Computed values

Formula; Case; Theory; Remark; Bond-averaged H-Ge ICOHP for added H atoms with Ge coordination number 1 [eV]; ICOBI_avg (H–Ge) for added H with 1 H–Ge bonds
HCl-covered Ge(100), 0.8 molecules/nm² adsorbed on the clean p(2×2) buckled-dimer reconstruction; 1.28 nm² supercell; r²SCAN+rVV10; from a provisional projection; -6.03; 0.93
Si₀.₅Ge₀.₅(100)-(2×1) with one H per dimer atom, after adsorption of 2.4 HCl per nm²; 1.23 nm² supercell; r²SCAN+rVV10; "a rebuilt layer, which a real surface needn't reach; from a provisional projection; one random arrangement of the alloy"; -5.97; 0.94